DFT results

Re3WB5 (space group P6_3mc, no. 186) by DFT-PBE → magnetic moment 0.00 μB/atom